Simulation summary

Task: estimate the DFT-r2SCAN result for La2ScFeO6 in R-3 (at 20 GPa).
Answer: calculated electronic band gap 0.68 eV

Q: What does DFT-r2SCAN give for BaSrSn2Se6 in Imm2?
A: The volume is 29.1 A^3/atom.

Q: What does DFT-r2SCAN give for SnSi2Ge3 in I-4m2 (+3% biaxial strain in the (001) plane)?
A: The avg. in-plane stress (+ = tension) is 3.643 GPa.

Task: estimate the PET-MAD-S 1.6 (machine-learned potential) result for TiHfCN in P4/mmm, #123.
Answer: volume 11.0 A^3/atom

Task: estimate the GW (G0W0 from PBE) result for antifluorite dirubidium sulfide in Fm$\bar{3}$m, #225 (pressurized to 1 GPa).
Answer: calculated electronic band gap 3.77 eV

Task: estimate the GW (G0W0 from PBE) result for layered hexagonal aluminium nitride in P6$_3$/mmc, #194 (ε = +2.4% along [0001], all other strain components zero).
Answer: calculated electronic band gap 4.45 eV
In experiments on unstrained AlN (2H, P63mc), the band gap is 6.2 eV (direct).

Task: estimate the optB88-vdW result for NaNb$_4$O$_5$F in P4/mmm, #123 (under biaxial strain of +2% in the (001) plane, other dimensions fixed).
Answer: mean density of states in a window of roughly ±0.4 eV centred on E$_F$ 0.248 states/eV per atom, total energy per atom referenced to zero strain 15.78 meV/atom and avg. in-plane stress (+ = tension) 9.162 GPa

Task: estimate the PET-MAD-S 1.6 (machine-learned potential) result for Zr2Ta in P3m1.
Answer: frequency of the lowest Γ-point optical mode (negative values denote imaginary frequencies) 24.27 cm^-1

Task: estimate the rev-vdW-DF2 result for ordered Sb$_2$Se$_{0.5}$S$_{0.5}$ in P3m1, #156.
Answer: ρ 6.013 g/cm³, ⟨d$_{NN}$⟩ 2.875 Å, lattice constant a 4.112 Å, unit cell dimension c 22.55 Å and average Sb-site bond length (first coordination sphere) 3.011 Å

Q: What does DFT-PBEsol give for GeSiCSn in Pmm2, #25?
A: The lattice constant a is 3.145 Å, the cell length b is 4.047 Å, the unit cell dimension c is 5.639 Å, the ρ is 5.354 g/cm³ and the ⟨d$_{NN}$⟩ is 2.107 Å.

Task: estimate the DFT-PBEsol result for BaHfN$_2$ in R3m, #160 ((0001) plane strained biaxially by +2.4%).
Answer: lattice constant a 3.722 Å, unit cell dimension c 20.05 Å, ρ 7.120 g/cm³, ⟨d$_{NN}$⟩ 2.141 Å, distance from barium to the closest atom in its first coordination shell 2.507 Å and distance from Ba to its farthest first-shell neighbor 2.507 Å

Task: estimate the DFT-PBEsol result for Hf$_2$Ti$_2$VN$_5$ in I4/mmm, #139 (pressurized to 16 GPa).
Answer: mean density of states in a window of roughly ±0.2 eV centred on E$_F$ 0.448 states/eV per atom